Compound, System, Theory, Remark, Mean length of the stretching bonds [Å]
amorphous SiO2 with 4.1 OH/nm², "band of the Si-O stretch of OH bonded to Hf and Si (one mode per cell) at the reacting site after the step O-H* + O-Hf(OMe)3* → (O)2Hf(OMe)2* + MeOH (earlier: Hf(OMe)4 monomer binds at O-H and loses OMe as MeOH), 1.5 nm² surface cell", PBEsol, "one small patch, and a learned potential made the glass; the product may have lower forms", 1.687